According to PBEsol, Nb4TaMo in P-3m1 (remark: without LO-TO splitting) has a highest zone-center phonon of 233 cm⁻¹. At the r2SCAN level, CuYSn in P63mc (remark: without LO-TO splitting) shows a highest zone-center phonon of 195 cm⁻¹.